DFT results

We ran r2SCAN+rVV10 on C15 NdPt₂ (110) on orthorhombic SrSnO₃ (001), lattice match 2 and found that its shortest interatomic distance across the interface is 2.24 angstrom and its interface dipole (ID) is -0.489 eV.
When rock-salt InTe (100) on hexagonal AlN (0001)A, lattice match 2 is calculated with r2SCAN+rVV10, the shortest interatomic distance across the interface is 2.13 angstrom and the interface dipole (ID) is 1.73 eV.
When cubic CoSi₂ (111) on orthorhombic Sc₂Te₃ (001) is calculated with r2SCAN+rVV10, the shortest interatomic distance across the interface is 2.54 angstrom and the interface dipole (ID) is 0.651 eV.
When R-3c LaAlO3(01-12) on P-3m1 La2O3(01-11) is calculated with r2SCAN+rVV10, the shortest interatomic distance across the interface is 2.29 angstrom.
We ran r2SCAN+rVV10 on fcc Ag (111) on trigonal MgBr₂ (0001) and found that its shortest interatomic distance across the interface is 3.33 angstrom and its interface dipole (ID) is 0.778 eV.
We ran r2SCAN+rVV10 on fcc Cu (100) on PbFCl-type NdOCl (001) and found that its shortest interatomic distance across the interface is 2.70 angstrom and its interface dipole (ID) is 0.513 eV.
We ran r2SCAN+rVV10 on cubic TiN (100) on rock-salt LiF (100), lattice match 2 and found that its shortest interatomic distance across the interface is 2.21 angstrom and its interface dipole (ID) is 0.834 eV.
We ran r2SCAN+rVV10 on fcc Al (100) on orthorhombic PtO₂ (110) and found that its shortest interatomic distance across the interface is 1.73 angstrom and its interface dipole (ID) is -2.95 eV.
We ran r2SCAN+rVV10 on hexagonal Co (0001) on hexagonal GaN (0001)A and found that its shortest interatomic distance across the interface is 1.79 angstrom and its interface dipole (ID) is -0.553 eV.
We ran r2SCAN+rVV10 on Pbcn FeAl3Si2(001) on Fm-3m MgO(100) and found that its shortest interatomic distance across the interface is 1.97 angstrom and its interface dipole (ID) is 2.07 eV.
We ran r2SCAN+rVV10 on Fm-3m Pt(111) on Pnma LaGaO3(110) and found that its shortest interatomic distance across the interface is 2.05 angstrom and its interface dipole (ID) is 1.56 eV.
We ran r2SCAN+rVV10 on fcc Pt (111) on cubic CdTe (111)B, lattice match 3 and found that its shortest interatomic distance across the interface is 2.63 angstrom and its interface dipole (ID) is 0.843 eV.
We ran r2SCAN+rVV10 on bcc Ta (100) on rhombohedral InF₃ (11-20) and found that its shortest interatomic distance across the interface is 2.04 angstrom and its interface dipole (ID) is -2.46 eV.
We ran r2SCAN+rVV10 on monoclinic NbAs₂ (001) on trigonal CaO₂H₂ (0001) and found that its shortest interatomic distance across the interface is 1.92 angstrom and its interface dipole (ID) is 3.41 eV.
We ran r2SCAN+rVV10 on cubic HoTl (100) on cubic SrO (100) and found that its shortest interatomic distance across the interface is 2.23 angstrom and its interface dipole (ID) is 3.59 eV.
When orthorhombic Cr₃C₂ (001) on orthorhombic SrSnO₃ (001), lattice match 2 is calculated with r2SCAN+rVV10, the shortest interatomic distance across the interface is 1.77 angstrom and the interface dipole (ID) is 0.401 eV.
When fcc Pt (100) on tetragonal HgI₂ (001) is calculated with r2SCAN+rVV10, the shortest interatomic distance across the interface is 2.61 angstrom and the interface dipole (ID) is 1.33 eV.
When Im-3m Cs(110) on P-3m1 MgBr2(0001) is calculated with r2SCAN+rVV10, the shortest interatomic distance across the interface is 3.74 angstrom and the interface dipole (ID) is 0.0241 eV.
When Im-3m Mo(110) on R-3c LaAlO3(10-14) is calculated with r2SCAN+rVV10, the shortest interatomic distance across the interface is 2.14 angstrom and the interface dipole (ID) is 1.25 eV.
We ran r2SCAN+rVV10 on R-3m PtCoO2(0001) on I4/mmm Ca4Bi2O(001) and found that its shortest interatomic distance across the interface is 2.62 angstrom and its interface dipole (ID) is 2.54 eV.
We ran r2SCAN+rVV10 on hexagonal Ti (0001) on rhombohedral MnTiO₃ (0001) and found that its shortest interatomic distance across the interface is 2.00 angstrom.
When fcc Rh (100) on hexagonal MoN (10-10) is calculated with r2SCAN+rVV10, the shortest interatomic distance across the interface is 1.97 angstrom.
We ran r2SCAN+rVV10 on orthorhombic Mo₂C (111) on cubic C (100) and found that its shortest interatomic distance across the interface is 2.06 angstrom and its interface dipole (ID) is -0.976 eV.
We ran r2SCAN+rVV10 on L21 Co₂FeAl (111) on cubic BAs (111)A, lattice match 3 and found that its shortest interatomic distance across the interface is 2.16 angstrom and its interface dipole (ID) is 0.134 eV.